Calculated properties

Within r2SCAN+rVV10, the reaction MoCl5 → MoCl4* + Cl* at a full inhibitor layer of butanal (bound by butanal → C4H7O* + ½ H2; 5.6 per nm²) on clean TiN(100) (1.78 nm² cell) (remark: not checked against measurements; other bonds change too; the inhibitors move aside, over an unknown barrier) is found to have a ΔE_rxn (separated reactants → adsorbed products) of -1.16 eV.

Within r2SCAN+rVV10 with HSE06 band edges, vanadium incorporated on the boron sublattice in hexagonal BN (remark: this method missed its lab check) is found to have a highest stable defect charge state of 2 e and a lowest thermodynamically stable charge state of -1 e.

A C atom (bonded to 3 F and C; C-F 1.33 to 1.37 Å, C-C 1.50 Å) of intact adsorbed hexafluoroacetylacetone (enol) on bare Ru(0001) (coverage 0.99 per nm²) was studied in r2SCAN ΔSCF on r2SCAN+rVV10 geometries (remark: not checked against measurements), where its core-level C 1s binding-energy shift (relative to C bonded to 3 F and C in gaseous Hhfac, 1.34, 1.34, 1.34 and 1.52 Å from its heavy neighbours, after adding the adsorbate-free surface's work function) equals -2.41 eV, its initial-state part of the C 1s shift (relative to C bonded to 3 F and C in gaseous Hhfac, 1.34, 1.34, 1.34 and 1.52 Å from its heavy neighbours, after adding the adsorbate-free surface's work function) equals 0.03 eV and its final-state (screening) part of the C 1s shift (relative to C bonded to 3 F and C in gaseous Hhfac, 1.34, 1.34, 1.34 and 1.52 Å from its heavy neighbours, after adding the adsorbate-free surface's work function) equals -2.44 eV.

Within r2SCAN+rVV10 with HSE06 band edges, O_{i} in zinc-blende InSb (F-43m) (remark: a further charge may be stable; a lower state may be missing; this method missed its lab check) is found to have an only stable charge state q of 0.00 e.

Within CCSD(T)//ωB97X-D3(BJ), gas-phase RhF(CO)2⁺ production via e⁻ + RhF(CO)3 → RhF(CO)2⁺ + CO + 2e⁻ (remark: not checked against measurements) is found to have a 0 K thermochemical limit for the reaction of 10.80 eV.

Within rev-vdW-DF2//r2SCAN+rVV10, the reaction O-SiMe3* + SiH(NMe2)3 → O-SiH(NMe2)2* + SiMe3(NMe2) (inhibitor's displacement; following O-H* + SiMe3(NMe2) → O-SiMe3* + HNMe2; the grafted Si is bonded to one O of the surface) on alpha-cristobalite SiO2 (101) surface, single silanol coverage 4.9 /nm² (1.63 nm² cell) (remark: not checked against measurements; a higher saddle may lie on the way) is found to have a forward reaction barrier from the adsorbed state of 2.52 eV, an apparent barrier referenced to separated reactants of 1.61 eV, a ΔE‡_rev (adsorbed products) of 2.05 eV and an effective energy barrier including the desorption step (largest climb from any state to any later state) of 2.52 eV.

W_{Hf} in monoclinic HfO2 (net spin 1 μB at charge +1 and 2 μB at charge 0) was studied in DD-r2SCAN (remark: such values missed their lab check), where its free-to-bound emission linewidth at 0 K (electron capture in charge state +1) equals 0.57 eV.

Within r2SCAN+rVV10, monoclinic (P21/c) Hf0.5Zr0.5O2 with Gd on 3.12% and Sc on 3.12% of cation sites and compensating vacancies on 1.56% of O sites (stress-free, one quasi-random Hf15Zr15GdScO63 cell) (remark: not checked against measurements) is found to have a min(a_pc, b_pc, c_pc) of 5.126 Å, an intermediate edge length of the pseudocubic cell of 5.217 Å and a longest pseudocubic lattice parameter of 5.275 Å.